formula	functional	remark	result
1L-WTeSe/1L-WSeS	HSE06 with r2SCAN's spin-orbit shift	-	calculated bandgap of WSeS 1.90 eV; calculated bandgap of WTeSe 1.49 eV
1L-ZrS2/1L-MoTe2	HSE06 with r2SCAN's spin-orbit shift	unreliable, as it has next to no gap	calculated bandgap of MoTe2 1.37 eV; calculated bandgap of ZrS2 1.98 eV
1L-GeBi2Te4/1L-phosphorene	HSE06 with r2SCAN's spin-orbit shift	-	calculated bandgap of phosphorene 1.55 eV
1L-SnSe2/1L-WSSe	HSE06 with r2SCAN's spin-orbit shift	unreliable, as it has next to no gap	calculated bandgap of WSSe 1.90 eV; calculated bandgap of SnSe2 1.45 eV
1L-MoTeS/1L-MoSe2	HSE06 with r2SCAN's spin-orbit shift	-	calculated bandgap of MoSe2 1.79 eV; calculated bandgap of MoTeS 1.49 eV
1L-ZrSe2/1L-TeO2	HSE06 with r2SCAN's spin-orbit shift	-	calculated bandgap of TeO2 3.67 eV; calculated bandgap of ZrSe2 1.08 eV
1L-WS2/1L-MoSe2	HSE06 with r2SCAN's spin-orbit shift	-	calculated bandgap of MoSe2 1.79 eV; calculated bandgap of WS2 2.04 eV
WTeS on Mo0.25W0.75Se2	HSE06 with r2SCAN's spin-orbit shift	-	calculated bandgap of Mo0.25W0.75Se2 1.74 eV; calculated bandgap of WTeS 1.65 eV
1L-PdS2/1L-PtS2	HSE06 with r2SCAN's spin-orbit shift	-	calculated bandgap of PtS2 2.62 eV; calculated bandgap of PdS2 2.21 eV
MoTeS on HfS2	HSE06 with r2SCAN's spin-orbit shift	-	calculated bandgap of HfS2 2.01 eV; calculated bandgap of MoTeS 1.49 eV
1L-MoTeS/1L-MoTe2	HSE06 with r2SCAN's spin-orbit shift	-	calculated bandgap of MoTe2 1.37 eV; calculated bandgap of MoTeS 1.49 eV
1L-MoSeS/1L-PtTeS	HSE06 with r2SCAN's spin-orbit shift	-	calculated bandgap of PtTeS 1.23 eV; calculated bandgap of MoSeS 1.94 eV